Calculated properties

With r2SCAN meta-GGA, we obtain for Cu3V on amorphous ZrO2 (remark: a learned potential made the glass) a vacuum work function of the separated metal slab of 4.10 eV and an unrelaxed work of separation of 1.55 J/m^2.

Calculations on a-Al2O3 with a gold metal gate with r2SCAN meta-GGA (remark: a learned potential made the glass) yield a vacuum work function of the separated metal slab of 5.14 eV and an unrelaxed work of separation of 0.398 J/m^2.

With r2SCAN meta-GGA, we obtain for a-Al2O3 with a Ru3Cu metal gate (remark: a learned potential made the glass) a vacuum work function of the separated metal slab of 4.39 eV and an unrelaxed work of separation of 1.50 J/m^2.

Calculations on a-ZrO2 with a PdRh metal gate with r2SCAN meta-GGA (remark: a learned potential made the glass) yield a vacuum work function of the separated metal slab of 4.78 eV and an unrelaxed work of separation of 1.30 J/m^2.